Relaxed structures from a DFT study of Al at the coincidence interface of Ru(0001) with N-terminated wurtzite AlN(000-1)

They can include metastable forms and reference structures, such as a clean host or a free molecule. Learned potentials proposed many of the starting structures, and made any amorphous part.

A periodic cell (Al37N36Ru83), relaxed in r2SCAN with the first 30 atoms held:
156
Lattice="8.1129 4.684 0 -8.1129 4.684 0 0 0 25.2926" pbc="T T T"
N 0.906 1.561 21.113
N -1.788 3.129 21.113
N 3.62 3.129 21.113
N -4.504 4.696 21.113
N 0.905 4.696 21.113
N 6.314 4.696 21.113
N -1.799 6.245 21.113
N 3.61 6.245 21.113
N 0.916 7.813 21.113
Al -2.707 1.585 21.735
Al 2.702 1.585 21.735
Al -5.381 3.128 21.735
Al 0.028 3.128 21.735
Al -2.707 4.673 21.735
Al 2.701 4.673 21.735
Al -0.002 6.269 21.735
Al -2.676 7.812 21.735
Al -0.003 9.357 21.735
Ru 0.454 0.797 24.233
Ru -3.598 3.129 24.205
Ru -0.901 3.12 24.233
Ru 1.81 3.129 24.205
Ru 4.508 3.12 24.233
Ru -4.94 5.469 24.233
Ru -2.25 5.481 24.233
Ru 0.469 5.469 24.233
Ru 3.159 5.481 24.233
Ru 5.878 5.469 24.233
Ru -0.894 7.813 24.205
Ru 1.803 7.804 24.233
Ru -0.893 1.567 1.021
Ru 1.834 1.574 1.011
Ru -4.958 3.887 1.016
Ru -2.261 3.928 1.016
Ru 0.453 3.887 1.012
Ru 3.146 3.926 1.012
Ru 5.86 3.889 1.016
Ru -3.597 6.251 1.021
Ru -0.872 6.256 1.015
Ru 1.812 6.251 1.021
Ru 4.538 6.256 1.016
Ru 0.444 8.61 1.016
Ru 0.465 0.795 3.127
Ru -3.597 3.129 3.134
Ru -0.9 3.129 3.128
Ru 4.507 3.129 3.127
Ru -4.946 5.465 3.128
Ru -2.24 5.478 3.132
Ru 0.463 5.464 3.127
Ru 3.168 5.477 3.129
Ru 5.872 5.465 3.131
Ru -0.892 7.813 3.134
Ru 1.804 7.813 3.131
Ru 1.812 3.129 3.153
Ru -0.893 1.566 5.282
Ru 1.812 1.563 5.273
Ru -4.949 3.905 5.272
Ru -2.25 3.909 5.272
Ru 0.454 3.911 5.272
Ru 3.166 3.911 5.273
Ru 5.87 3.912 5.27
Ru -3.596 6.25 5.283
Ru -0.896 6.252 5.272
Ru 1.811 6.251 5.283
Ru 4.518 6.255 5.272
Ru 0.459 8.589 5.271
Ru 0.442 0.775 7.403
Ru -3.597 3.129 7.431
Ru -0.893 3.122 7.41
Ru 1.812 3.129 7.413
Ru 4.534 3.119 7.403
Ru -4.943 5.474 7.409
Ru -2.253 5.464 7.434
Ru 0.46 5.492 7.402
Ru 3.159 5.473 7.41
Ru 5.869 5.481 7.434
Ru -0.893 7.813 7.428
Ru 1.822 7.807 7.434
Ru 1.786 1.567 9.48
Ru 0.473 3.932 9.48
Ru 3.177 3.886 9.481
Ru 5.878 3.943 9.541
Ru -0.926 6.242 9.542
Ru 0.485 8.568 9.542
Ru -0.878 1.579 9.567
Ru -4.945 3.943 9.551
Ru -2.218 3.889 9.551
Ru 1.817 6.233 9.567
Ru 4.487 6.238 9.551
Ru -3.612 6.255 9.567
Ru -0.893 7.814 11.548
Ru 0.387 0.652 11.609
Ru -3.598 3.13 11.56
Ru -0.686 3.129 11.62
Ru 4.67 3.13 11.61
Ru -2.326 5.341 11.617
Ru 3.063 5.294 11.621
Ru -5.053 5.65 11.622
Ru 0.381 5.603 11.61
Ru 5.799 5.609 11.617
Ru 1.966 7.803 11.616
Al 1.812 3.13 11.652
N 0.012 0.025 13.691
N -2.684 1.555 13.68
N -0.001 3.127 13.715
N 5.397 3.126 13.693
N -2.694 4.709 13.68
N 2.711 4.698 13.714
N -5.396 6.247 13.715
N 0.018 6.238 13.691
N 2.693 7.808 13.681
Al -1.798 3.132 14.237
Al -4.502 4.688 14.237
Al 6.319 4.684 14.241
Al -1.792 6.258 14.242
Al 3.615 6.253 14.237
Al 0.901 7.815 14.241
Al 0.907 1.567 14.262
Al 3.614 3.13 14.262
Al 0.907 4.691 14.262
N -1.803 3.13 16.146
N -4.498 4.684 16.146
N 6.319 4.686 16.148
N -1.793 6.256 16.148
N 3.617 6.257 16.146
N 0.903 7.814 16.148
N 0.91 1.57 16.162
N 3.61 3.129 16.162
N 0.91 4.688 16.162
Al 0.006 0.006 16.731
Al -2.696 1.568 16.726
Al -5.403 3.128 16.726
Al 0.002 3.129 16.73
Al 5.416 3.129 16.731
Al -2.698 4.691 16.726
Al 2.714 4.694 16.73
Al -5.4 6.248 16.73
Al 0.007 6.252 16.731
N 0.006 0.004 18.631
N -2.697 1.568 18.628
N 2.712 1.567 18.631
N -5.401 3.128 18.628
N 0.007 3.129 18.631
N 5.418 3.129 18.631
N -2.698 4.69 18.628
N 2.712 4.691 18.631
N 0.006 6.253 18.631
Al 0.907 1.565 19.209
Al -1.793 3.129 19.21
Al 3.616 3.129 19.209
Al -4.501 4.692 19.21
Al 0.907 4.693 19.209
Al 6.316 4.693 19.21
Al -1.797 6.249 19.21
Al 3.612 6.25 19.21
Al 0.912 7.813 19.21

A periodic cell (Al37N36Ru83), relaxed in r2SCAN with the first 30 atoms held:
156
Lattice="8.1129 4.684 0 -8.1129 4.684 0 0 0 25.2926" pbc="T T T"
N 0.906 1.561 21.113
N -1.788 3.129 21.113
N 3.62 3.129 21.113
N -4.504 4.696 21.113
N 0.905 4.696 21.113
N 6.314 4.696 21.113
N -1.799 6.245 21.113
N 3.61 6.245 21.113
N 0.916 7.813 21.113
Al -2.707 1.585 21.735
Al 2.702 1.585 21.735
Al -5.381 3.128 21.735
Al 0.028 3.128 21.735
Al -2.707 4.673 21.735
Al 2.701 4.673 21.735
Al -0.002 6.269 21.735
Al -2.676 7.812 21.735
Al -0.003 9.357 21.735
Ru 0.454 0.797 24.233
Ru -3.598 3.129 24.205
Ru -0.901 3.12 24.233
Ru 1.81 3.129 24.205
Ru 4.508 3.12 24.233
Ru -4.94 5.469 24.233
Ru -2.25 5.481 24.233
Ru 0.469 5.469 24.233
Ru 3.159 5.481 24.233
Ru 5.878 5.469 24.233
Ru -0.894 7.813 24.205
Ru 1.803 7.804 24.233
Ru -0.889 1.565 1.016
Ru 1.832 1.568 1.012
Ru -4.956 3.886 1.018
Ru -2.26 3.926 1.016
Ru 0.453 3.887 1.018
Ru 3.151 3.925 1.016
Ru 5.862 3.887 1.018
Ru -3.596 6.25 1.02
Ru 1.813 6.248 1.02
Ru -0.87 6.252 1.017
Ru 4.538 6.254 1.016
Ru 0.446 8.61 1.012
Ru -3.595 3.126 3.136
Ru -0.897 3.126 3.129
Ru 1.813 3.125 3.13
Ru 4.513 3.127 3.133
Ru -4.944 5.458 3.129
Ru -2.236 5.473 3.132
Ru 0.465 5.458 3.133
Ru 3.173 5.473 3.132
Ru 5.875 5.458 3.128
Ru -0.89 7.811 3.131
Ru 1.807 7.812 3.128
Ru 0.468 0.788 3.15
Ru -0.89 1.562 5.27
Ru 1.816 1.561 5.274
Ru -4.945 3.904 5.29
Ru -2.242 3.905 5.275
Ru 0.463 3.902 5.288
Ru 3.17 3.904 5.272
Ru 5.872 3.905 5.287
Ru -3.591 6.245 5.268
Ru -0.891 6.241 5.272
Ru 1.818 6.242 5.266
Ru 4.518 6.245 5.274
Ru 0.464 8.584 5.273
Ru 0.458 0.769 7.423
Ru -3.593 3.12 7.436
Ru -0.882 3.118 7.413
Ru 1.821 3.125 7.411
Ru 4.533 3.118 7.431
Ru -4.94 5.47 7.413
Ru -2.246 5.457 7.421
Ru 0.466 5.47 7.427
Ru 3.164 5.457 7.422
Ru 5.868 5.467 7.41
Ru -0.89 7.804 7.407
Ru 1.831 7.799 7.406
Ru -0.868 1.547 9.529
Ru 1.776 1.54 9.508
Ru -2.212 3.881 9.543
Ru 0.471 3.917 9.538
Ru 3.198 3.88 9.536
Ru 5.894 3.934 9.548
Ru -0.907 6.228 9.53
Ru 1.822 6.236 9.549
Ru 4.489 6.235 9.546
Ru 0.49 8.579 9.519
Ru -4.944 3.938 9.554
Ru -3.582 6.246 9.556
Ru 1.81 3.095 11.546
Ru -3.57 3.14 11.56
Ru -0.724 3.096 11.613
Ru 4.681 3.136 11.62
Ru -2.3 5.349 11.6
Ru 3.082 5.313 11.606
Ru -5.038 5.598 11.596
Ru 0.41 5.596 11.6
Ru 5.777 5.576 11.605
Ru -0.901 7.763 11.552
Ru 1.976 7.769 11.613
Al 0.353 0.57 11.83
N 0.024 0.073 13.711
N -2.695 1.566 13.683
N 2.699 1.573 13.687
N -0.017 3.132 13.704
N 5.392 3.14 13.693
N -2.704 4.717 13.673
N 2.707 4.72 13.688
N 0.006 6.263 13.669
N 2.683 7.816 13.692
Al -1.811 3.141 14.237
Al 3.598 3.144 14.239
Al -4.513 4.698 14.229
Al 0.898 4.702 14.233
Al 6.315 4.703 14.246
Al -1.804 6.265 14.235
Al 3.609 6.267 14.237
Al 0.896 7.835 14.239
Al 0.913 1.611 14.31
N -1.809 3.14 16.146
N 3.601 3.139 16.146
N -4.505 4.697 16.14
N 0.903 4.699 16.142
N 6.314 4.696 16.15
N -1.799 6.264 16.142
N 3.611 6.265 16.145
N 0.896 7.825 16.147
N 0.909 1.588 16.186
Al 0.001 0.015 16.734
Al -2.703 1.576 16.727
Al 2.716 1.576 16.738
Al -5.409 3.138 16.722
Al -0.005 3.148 16.736
Al 5.408 3.138 16.724
Al -2.704 4.701 16.724
Al 2.706 4.703 16.724
Al 0.002 6.261 16.725
N 0.003 0.01 18.633
N -2.701 1.574 18.628
N 2.711 1.574 18.634
N -5.404 3.135 18.625
N 0.003 3.138 18.633
N 5.414 3.134 18.626
N -2.701 4.696 18.626
N 2.707 4.695 18.626
N 0.003 6.258 18.626
Al 0.905 1.571 19.209
Al -1.797 3.135 19.211
Al 3.614 3.135 19.211
Al -4.504 4.696 19.211
Al 0.905 4.7 19.211
Al 6.312 4.697 19.21
Al -1.8 6.254 19.209
Al 3.608 6.254 19.208
Al 0.909 7.818 19.21

A periodic cell (Al37N36Ru83), relaxed in r2SCAN with the first 30 atoms held:
156
Lattice="8.1129 4.684 0 -8.1129 4.684 0 0 0 25.2926" pbc="T T T"
N 0.906 1.561 21.113
N -1.788 3.129 21.113
N 3.62 3.129 21.113
N -4.504 4.696 21.113
N 0.905 4.696 21.113
N 6.314 4.696 21.113
N -1.799 6.245 21.113
N 3.61 6.245 21.113
N 0.916 7.813 21.113
Al -2.707 1.585 21.735
Al 2.702 1.585 21.735
Al -5.381 3.128 21.735
Al 0.028 3.128 21.735
Al -2.707 4.673 21.735
Al 2.701 4.673 21.735
Al -0.002 6.269 21.735
Al -2.676 7.812 21.735
Al -0.003 9.357 21.735
Ru 0.454 0.797 24.233
Ru -3.598 3.129 24.205
Ru -0.901 3.12 24.233
Ru 1.81 3.129 24.205
Ru 4.508 3.12 24.233
Ru -4.94 5.469 24.233
Ru -2.25 5.481 24.233
Ru 0.469 5.469 24.233
Ru 3.159 5.481 24.233
Ru 5.878 5.469 24.233
Ru -0.894 7.813 24.205
Ru 1.803 7.804 24.233
Ru -0.89 1.568 1.018
Ru 1.838 1.573 1.017
Ru -4.954 3.891 1.015
Ru -2.256 3.929 1.024
Ru 0.454 3.89 1.015
Ru 3.152 3.929 1.019
Ru 5.862 3.891 1.018
Ru -3.594 6.251 1.017
Ru -0.868 6.256 1.014
Ru 1.814 6.252 1.021
Ru 4.541 6.258 1.013
Ru 0.448 8.613 1.019
Ru 0.472 0.796 3.132
Ru -3.591 3.131 3.141
Ru -0.894 3.132 3.137
Ru 1.819 3.132 3.135
Ru 4.514 3.133 3.132
Ru -4.938 5.467 3.139
Ru -2.232 5.481 3.139
Ru 0.466 5.466 3.139
Ru 3.176 5.48 3.132
Ru 5.877 5.47 3.139
Ru -0.886 7.817 3.134
Ru 1.81 7.817 3.132
Ru -0.881 1.564 5.269
Ru 1.821 1.571 5.282
Ru -4.949 3.917 5.274
Ru -2.237 3.915 5.304
Ru 0.476 3.917 5.271
Ru 3.172 3.914 5.276
Ru 5.877 3.916 5.278
Ru 4.523 6.246 5.275
Ru -3.594 6.263 5.269
Ru -0.878 6.261 5.275
Ru 1.821 6.255 5.273
Ru 0.469 8.598 5.274
Ru 0.469 0.79 7.427
Ru -3.586 3.138 7.386
Ru -0.874 3.134 7.382
Ru 1.822 3.135 7.431
Ru 4.538 3.136 7.426
Ru -4.938 5.489 7.426
Ru -2.236 5.472 7.387
Ru 0.48 5.486 7.43
Ru 3.169 5.473 7.428
Ru 5.884 5.484 7.429
Ru -0.88 7.824 7.425
Ru 1.829 7.815 7.427
Al -2.197 3.892 9.531
Ru 3.207 3.895 9.547
Ru -4.925 3.955 9.547
Ru -0.888 6.242 9.541
Ru 0.504 8.58 9.548
Ru -0.879 1.568 9.571
Ru 1.798 1.566 9.551
Ru 5.889 3.944 9.55
Ru 0.48 3.955 9.559
Ru 4.517 6.242 9.55
Ru -3.582 6.253 9.562
Ru 1.835 6.267 9.572
Ru -3.547 3.137 11.548
Ru 0.403 0.66 11.619
Ru 1.847 3.133 11.561
Ru 4.687 3.124 11.62
Ru -2.285 5.34 11.606
Ru 3.113 5.35 11.614
Ru -5.001 5.605 11.618
Ru 0.406 5.608 11.62
Ru 5.811 5.6 11.627
Ru -0.868 7.808 11.554
Ru 1.994 7.82 11.631
Ru -0.706 3.124 11.682
N -0.011 0.012 13.687
N -0.028 3.109 13.713
N 5.375 3.114 13.69
N -2.722 4.672 13.695
N 2.697 4.697 13.678
N -5.407 6.227 13.69
N -0.006 6.224 13.688
N 5.409 6.223 13.691
N 2.654 7.798 13.705
Al 0.898 1.554 14.249
Al 3.587 3.12 14.24
Al -4.522 4.666 14.243
Al 0.892 4.676 14.242
Al 6.298 4.67 14.245
Al -1.826 6.23 14.222
Al 3.595 6.251 14.237
Al 0.871 7.801 14.247
Al -1.827 3.113 14.252
N 3.591 3.121 16.147
N 0.897 4.676 16.148
N 6.304 4.675 16.15
N -1.81 6.244 16.139
N 3.601 6.247 16.145
N 0.898 1.56 16.152
N -1.815 3.117 16.156
N -4.516 4.675 16.151
N 0.882 7.803 16.152
Al -0.007 3.119 16.727
Al -2.712 4.683 16.723
Al 2.699 4.684 16.727
Al 8.105 4.682 16.73
Al -5.413 6.241 16.727
Al -0.011 6.24 16.724
Al 5.401 6.239 16.728
Al -2.713 7.8 16.723
Al 2.692 7.803 16.725
N -0.002 0.001 18.631
N -2.706 1.562 18.63
N 2.704 1.563 18.629
N -5.41 3.123 18.628
N 0.001 3.123 18.629
N 5.409 3.122 18.626
N -2.706 4.684 18.627
N 2.703 4.684 18.629
N -0.003 6.246 18.627
Al 0.9 1.56 19.209
Al -1.8 3.124 19.207
Al 3.609 3.124 19.208
Al -4.509 4.687 19.207
Al 0.9 4.688 19.208
Al 6.308 4.687 19.209
Al -1.805 6.243 19.208
Al 3.604 6.244 19.209
Al 0.903 7.807 19.208

A periodic cell (Al37N36Ru83), relaxed in r2SCAN with the first 30 atoms held:
156
Lattice="8.1129 4.684 0 -8.1129 4.684 0 0 0 25.2926" pbc="T T T"
N 0.906 1.561 21.113
N -1.788 3.129 21.113
N 3.62 3.129 21.113
N -4.504 4.696 21.113
N 0.905 4.696 21.113
N 6.314 4.696 21.113
N -1.799 6.245 21.113
N 3.61 6.245 21.113
N 0.916 7.813 21.113
Al -2.707 1.585 21.735
Al 2.702 1.585 21.735
Al -5.381 3.128 21.735
Al 0.028 3.128 21.735
Al -2.707 4.673 21.735
Al 2.701 4.673 21.735
Al -0.002 6.269 21.735
Al -2.676 7.812 21.735
Al -0.003 9.357 21.735
Ru 0.454 0.797 24.233
Ru -3.598 3.129 24.205
Ru -0.901 3.12 24.233
Ru 1.81 3.129 24.205
Ru 4.508 3.12 24.233
Ru -4.94 5.469 24.233
Ru -2.25 5.481 24.233
Ru 0.469 5.469 24.233
Ru 3.159 5.481 24.233
Ru 5.878 5.469 24.233
Ru -0.894 7.813 24.205
Ru 1.803 7.804 24.233
Ru -0.893 1.568 1.026
Ru 1.833 1.573 1.014
Ru -4.958 3.888 1.018
Ru -2.261 3.928 1.015
Ru 0.45 3.888 1.014
Ru 3.147 3.928 1.018
Ru 5.859 3.889 1.015
Ru -3.598 6.252 1.022
Ru -0.871 6.258 1.017
Ru 1.811 6.252 1.024
Ru 4.538 6.257 1.013
Ru 0.443 8.613 1.014
Ru 0.465 0.795 3.138
Ru -3.595 3.129 3.143
Ru -0.901 3.132 3.137
Ru 1.808 3.13 3.143
Ru 4.507 3.131 3.13
Ru -4.947 5.465 3.13
Ru -2.24 5.479 3.131
Ru 0.461 5.465 3.132
Ru 3.169 5.479 3.133
Ru 5.869 5.465 3.137
Ru -0.893 7.818 3.142
Ru 1.803 7.815 3.132
Ru -0.895 1.569 5.298
Ru 1.816 1.569 5.275
Ru -4.952 3.911 5.279
Ru -2.251 3.917 5.274
Ru 0.462 3.918 5.271
Ru 3.161 3.912 5.28
Ru 5.862 3.905 5.274
Ru -3.599 6.253 5.266
Ru -0.894 6.254 5.28
Ru 1.809 6.252 5.272
Ru 4.505 6.255 5.272
Ru 0.46 8.588 5.272
Ru 0.454 0.791 7.385
Ru -3.603 3.13 7.427
Ru -0.893 3.126 7.385
Ru 1.81 3.136 7.428
Ru 4.515 3.126 7.42
Ru -4.947 5.477 7.42
Ru -2.252 5.475 7.42
Ru 0.458 5.482 7.432
Ru 3.155 5.47 7.432
Ru 5.87 5.477 7.385
Ru -0.891 7.813 7.427
Ru 1.816 7.811 7.431
Ru 1.786 1.574 9.54
Ru -4.947 3.944 9.547
Ru -2.238 3.89 9.539
Ru 3.185 3.894 9.549
Ru 5.88 3.933 9.537
Ru -0.924 6.244 9.549
Al -0.895 1.57 9.56
Ru 0.463 3.933 9.555
Ru -3.599 6.254 9.561
Ru 1.809 6.255 9.569
Ru 4.493 6.251 9.557
Ru 0.471 8.581 9.556
Ru 0.382 0.664 11.643
Ru -3.602 3.134 11.567
Ru -0.748 3.129 11.639
Ru 1.807 3.138 11.567
Ru 4.666 3.13 11.609
Ru -2.323 5.343 11.611
Ru 3.084 5.348 11.617
Ru -5.026 5.607 11.612
Ru 0.385 5.606 11.618
Ru 5.794 5.604 11.643
Ru -0.894 7.819 11.567
Ru 1.958 7.813 11.615
N 0.005 0.016 13.7
N -2.681 1.56 13.703
N 0 3.115 13.7
N 5.401 3.121 13.688
N -2.69 4.703 13.687
N 2.721 4.706 13.687
N -5.387 6.234 13.69
N 0.022 6.231 13.69
N 2.693 7.806 13.687
Al 0.917 1.563 14.249
Al -1.795 3.131 14.248
Al 3.61 3.126 14.239
Al -4.496 4.681 14.239
Al 0.915 4.678 14.242
Al 6.315 4.682 14.248
Al -1.79 6.252 14.239
Al 3.62 6.256 14.242
Al 0.902 7.809 14.242
N 3.609 3.127 16.146
N -4.496 4.682 16.146
N 0.914 4.682 16.149
N -1.791 6.253 16.146
N 3.617 6.254 16.148
N 0.904 7.81 16.148
N 0.914 1.567 16.153
N -1.798 3.129 16.152
N 6.318 4.682 16.153
Al -2.695 1.565 16.727
Al -5.403 3.126 16.726
Al 0.009 3.126 16.727
Al 5.414 3.125 16.727
Al -8.105 4.688 16.727
Al -2.695 4.69 16.727
Al 2.714 4.69 16.726
Al -5.398 6.247 16.727
Al 0.01 6.246 16.726
N 0.007 0.003 18.629
N -2.697 1.567 18.629
N 2.713 1.567 18.628
N -5.4 3.127 18.628
N 0.01 3.127 18.629
N -2.697 4.688 18.629
N 2.712 4.688 18.628
N 0.008 6.25 18.628
N -2.696 7.811 18.629
Al 0.908 1.563 19.208
Al -1.792 3.128 19.209
Al 3.617 3.127 19.209
Al -4.501 4.691 19.209
Al 0.908 4.691 19.209
Al 6.316 4.691 19.208
Al -1.796 6.248 19.209
Al 3.612 6.248 19.209
Al 0.912 7.811 19.209
